splitting of CH3CCHCCH3* into CH3CCH* + CH3C* on the mixed aluminum/nickel-terminated NiAl(110) surface by harmonic transition-state theory on RPBE//rev-vdW-DF2 -> decadic logarithm of the forward rate coefficient in s⁻¹ at 200 °C 5.7, decadic logarithm of the forward rate coefficient in s⁻¹ at 300 °C 6.9, decadic logarithm of the forward rate coefficient in s⁻¹ at 400 °C 7.8, log10 of the backward rate constant in site⁻¹ s⁻¹ at 300 °C and unit coverages 2.4
amorphous InGaZnO4 (cooled at 270 K/ps), O atom (bonded to 1 In and 2 Ga; to 2 Ga without the defect; 2.81 Å from the defect) at an O vacancy holding one H (charge +1; as H on metal; the missing O was bonded to 1 In and 2 Ga; nearest metals Ga at 1.8 Å, Ga at 2.0 Å, In at 2.5 Å, In at 3.2 Å and Zn at 3.2 Å) by HSE06 on r2SCAN geometries (remark: such values missed their lab check; a learned potential made the glass; includes a lasting rearrangement of the glass) -> ¹⁷O NMR quadrupolar coupling parameter C_Q 5.50 MHz
AlN:Sc (8.33 cat%), layered hexagonal structure with the layers fixed flat, clamped to the wurtzite phase's (0001) plane at -1% biaxial strain, one quasi-random Al44Sc4N48 cell by DFT-r2SCAN (remark: not checked against measurements) -> unit-cell edge length a 3.114 Å, c-axis lattice parameter 4.489 Å
the CsCl-type RhAl(110) / CsCl-type IrAl(110) junction, listed from the bottom up, strained by up to 0.3%, close-packed rows parallel by PBEsol + Landauer transport (remark: the same calculation in r2SCAN missed its lab check on sharp joins of pure metals; an idealized interface) -> RA product 1.52 fΩ m², mean electron reflection probability 1 − ⟨T⟩, incident from the bottom RhAl lead 43.2 %, mean reflection probability, electrons incident from upper IrAl 28.6 %, Landauer conductance per unit area 0.2362 ×10¹⁵ S/m²
aqueous cleavage of the Ge-S bond of Ge(OH)3-SGeH3 (a cluster model of sulfur-passivated germanium) by OH⁻, 3 further explicit waters, etchant at 1 mol/L, associative path by r2SCAN-D4/SMD//B3LYP-D4 (remark: this method missed its lab check) -> activation free energy at 25 °C (largest rise from the reactants or any earlier minimum) 43.7 kJ mol⁻¹, log10(k_Eyring/s⁻¹) per bond at 25 °C with 1 mol/L etchant 5.1
α-cristobalite SiO2(101) with 4.9 single silanols per nm², band of the rock of SiH2 bonded to two O (mixed with the bend of OH bonded to Si; one mode per cell) at the reacting site after the step O-SiH3* + H2O → O-SiH2(OH)* + H2 (earlier: SiH3(NiPr2) binds at O-H and loses NiPr2 as HNiPr2), 1.6 nm² cell by DFT-PBEsol (remark: such values missed their lab check in r2SCAN+rVV10; the product may have lower forms) -> harmonic frequency 634 cm-1
zinc-blende Si0.5Ge0.5 (space group F-43m, cubic), Fe substitutional on Si, an ordered alloy, net spin 4 μB at charge 0 and 5 μB at charge -1 by HISS (remark: the spin is unsure; such values missed their lab check) -> photoluminescence linewidth at 0 K for recombination of a conduction-band electron with the defect in charge state 0 0.08 eV, emission FWHM at 0 K for hole capture in charge state -1 0.06 eV
a single Cu adatom at a close-packed step, with Al in every second site of its edge, of Cu(100) by r2SCAN+rVV10 (remark: the added element's arrangement is assumed) -> adsorption energy difference between the foot of the step and the terrace (step minus terrace, negative if the step is favored) -0.422 eV
clean m-HfO2(-111), ligand transfer O* + SOCl2 → O-SOCl* + Cl*, which hands Cl to a top Hf atom (originally bonded to 6 O), 1.31 nm² cell by r2SCAN+rVV10 (remark: the saddle covers only a later part of the step) -> Bader charge of the reacting Hf atom at the transition state 2.71 e, Bader charge of the reacting O atom at the transition state -1.29 e, Bader charge of the reacting S atom at the transition state 2.01 e, Bader charge of the reacting Cl atom at the transition state -0.51 e
gaseous Ru(CO)2(N2), name: dicarbonyl(dinitrogen)ruthenium by PBE0-D3(BJ)//ωB97X-D3(BJ) (remark: not checked against measurements) -> VIE 7.38 eV, adiabatic ionisation energy 7.30 eV, VEA 1.30 eV, adiabatic electron affinity (AEA) 1.58 eV, first VDE of the corresponding monoanion 1.82 eV
a shorted capacitor of wurtzite AlN (0001) between Mo(110) electrodes, 6 cation planes thick, bcc Mo strained to fit the film, abrupt single-domain model by r2SCAN+rVV10 (remark: not checked against measurements) -> mean bulk cation–anion polar displacement along the out-of-plane direction 0.59 Å
perovskite SrHfO3, (001) film at -3% biaxial strain, space group I4/mcm, pseudocubic axes a ≤ b by DFT (LDA) (remark: not checked against measurements; its symmetry isn't settled) -> unit-cell edge length a 3.916 Å, lattice constant b 3.916 Å, c-axis lattice constant 4.158 Å, volume per formula unit 63.75 Å³, mean octahedron–anion–octahedron bond angle 159.7 deg
In-Ga-Zn oxide (amorphous, 1:3:2 metal atomic ratio), O atom (bonded to 1 In and 2 Ga at 1.93 to 2.10 Å), defect-free, quenched sample 1 by DFT-r2SCAN (remark: such values missed their lab check; a learned potential made the glass) -> ¹⁷O NMR quadrupolar coupling parameter C_Q 4.42 MHz, quadrupolar asymmetry parameter η_Q 0.40
model 2 of the a-SiO2/a-InGaZnO4 interface with a nearby oxygen vacancy, 1.7 Å into the amorphous SiO2 from interface 1, at a site bonded to 2 Si by DFT-HSE06 (remark: one site in one model) -> net magnetic moment (spin only) in charge state 0 0.00 μ_B, d_min(Si–Si) across the vacancy, q = 0 2.52 Å
zinc blende AlN with Zr on 12.5% of the cation sites and compensating vacancies on 4.17% of the cation sites, stress-free, one quasi-random Al40Zr6N48 cell by DFT-PBEsol (remark: not checked against measurements) -> relative energy with respect to the wurtzite phase 83.2 meV per formula unit
uncharged 180° domain wall in an NbOI2-type monolayer of NbOCl2, at +2% strain along the metal-oxygen chain axis with the other axis held, started between two pairs of chains, two walls per 2 cells by DFT-PBEsol (remark: not checked against measurements; the wall may be at a saddle, and functionals differ widely) -> domain-wall energy per unit length (negative when stripes are favoured) 0.67 meV/Å, maximum polar displacement between domain walls normalized to the single-domain value 1
gas-phase dissociation Mo(iPrCp)2H⁻ → Mo(iPrCp)H + iPrCp⁻ by ωB97M-V//ωB97X-D3(BJ) (remark: not checked against measurements; a ground state's spin is unsure) -> fragmentation energy at 0 K 3.99 eV
amorphous In-Ga-Zn oxide (In:Ga:Zn = 1:1:4), In atom (bonded to 5 O; 3.87 Å from the defect) at interstitial H (charge +1; as a hydroxyl; nearest metals Ga at 2.5 Å, Zn at 2.5 Å, Zn at 2.5 Å, Zn at 2.6 Å and Zn at 2.9 Å) by HSE06 on r2SCAN geometries (remark: such values missed their lab check, which had only other elements; a learned potential made the glass) -> ¹¹⁵In NQCC (C_Q) 257 MHz
GaN(0001), with OH on three in four of the top Ga atoms and H2O on the rest, reaction O-H* + MoO2Cl2 → O-MoO2Cl* + HCl (first ligand exchange), 1.05 nm² cell by transition-state theory on rev-vdW-DF2//r2SCAN+rVV10 (remark: r2SCAN+rVV10 missed its lab check on barriers; a higher saddle may lie on the way; a lower path may exist; other bonds change too; the polar slab has an unscreened field) -> log10[k(300 °C)/s⁻¹], starting from the adsorbed state 0.5, log10[k(400 °C)/s⁻¹], starting from the adsorbed state 2.4
bare anatase TiO2(101), surface Ti atom (bonded to 5 O, and to O of the adsorbate; 0.7 Å below the adsorbate-free surface's top heavy atom; one of 2 alike) beside reacted hexafluoroacetylacetone (enol) (split into C5HF6O2 (on Ti) and H (on O)), coverage 0.86 per nm² by r2SCAN+rVV10 (remark: other products may be lower) -> d_min(Ti–O) 1.83 Å, length of the longest titanium–oxygen bond 2.07 Å, length of the Ti-O bond to the adsorbed species 2.06 Å
two-atom system of uncharged Mn and Hf in free space, lowest electronic state found, classical scattering by the repulsive part of the potential, by centre-of-mass energy by scalar-relativistic LDA (remark: not checked against measurements) -> momentum-transport cross section for collisions at 100 eV 3.73 Å², momentum-transport cross section for collisions at 300 eV 2.51 Å², momentum-transport cross section for collisions at 1000 eV 1.49 Å², momentum-transport cross section for collisions at 3000 eV 0.821 Å²
silicon (Si), substitutional Fe, charge 0, spin 2, about Cs symmetry, nucleus: Si with 4 Si at 2.35 to 2.36 Å, 5.94 Å from the atom with the most spin, mean of 2 alike by r2SCAN on HSE06 geometries -> net unpaired spin inside the atomic Voronoi polyhedron 0.021 electrons
gas-phase reaction Al(N(CH3)2)Br2 → AlBr2 + N(CH3)2 by a collision-limit estimate on ωB97M(2)//PBE0-D3(BJ) with Lindemann falloff (remark: not checked against measurements) -> log10(k_max / s⁻¹) at 300 °C in 100 Pa N2, with k_max an upper bound on the rate constant -15.7
gaseous CCl2I2, name: dichlorodiiodomethane by ωB97X-D3(BJ) -> Hirshfeld atomic charge of C -0.05 e, per-atom Cl Hirshfeld charge -0.01 e, per-atom I Hirshfeld charge 0.04 e